Calculated properties

- Fe₃Ni₈ in C2/m: r²SCAN bulk elastic modulus 208 GPa
- BaGd₂Si₃O₁₀ in P2₁/m: r²SCAN bulk elastic modulus 92 GPa
- NaFe47Ge16 in I4/mmm: r²SCAN bulk elastic modulus 157 GPa
- SrMg₁₄FeSi₈O₃₂ in P1̄: r2SCAN+U bulk elastic modulus 128 GPa
- Sr₃Sb₂Te₂S₄ in R3̄m: r²SCAN bulk elastic modulus 29 GPa
- cryolite-type sodium hexafluoroyttrate: r2SCAN+rVV10 bulk elastic modulus 44 GPa
- Ca₁₅Cu₁₆ZnO₃₂ in C2/m: r2SCAN+U bulk elastic modulus 130 GPa
- Ca₂Pd₂Ag in Immm: r²SCAN bulk elastic modulus 70 GPa
- YFe₃Al₂ in Cmmm: r²SCAN bulk elastic modulus 106 GPa
- ScCoGa₄ in Cmcm: r²SCAN bulk elastic modulus 106 GPa
- NaIrGe in P4/nmm: r²SCAN bulk elastic modulus 59 GPa
- MnGa₄ in Im3̄m: r2SCAN+rVV10 bulk elastic modulus 93 GPa
- Fe₂CoSn in F4̄3m: r²SCAN bulk elastic modulus 154 GPa
- Cu₂₀O₈(AsO₄)₇(SeO₄) in P1: r2SCAN+U bulk elastic modulus 86 GPa
- ZrTaN2 in P4/mmm: r²SCAN bulk elastic modulus 305 GPa
- TaRu₇ in P6̄m2: GGA-PBEsol bulk elastic modulus 322 GPa